Simulation summary

Calculations on Eu on Ca's site in CaMgGe2O6 (C2/c) with DFT-HSE06 yield a (+1/0) donor level above the valence band of 3.43 eV and a (+1/0) donor level below the conduction band of 1.74 eV.

With DFT-r2SCAN, we obtain for the (100) surface plane of tetragonal lanthanum oxyfluoride (outermost layer half a layer of LaOF, subsurface LaOF) a surface energy of 0.84 J/m^2.

With r2SCAN with HSE06 band edges, we obtain for substitutional Dy on the Zn site (DyZn) in ZnRhF₅ (C2/c) (remark: further charges may be stable; 4f levels left out) a (+1/0) donor level above the valence band of 2.04 eV and a (+1/0) donor level below the conduction band of 1.19 eV.

Calculations on the (110) surface plane of Li₂CdSiO₄ (Pmn2₁) (outermost layer Cd, subsurface O, from the bulk band edges) with DFT-r2SCAN yield an ionization potential of 5.84 eV.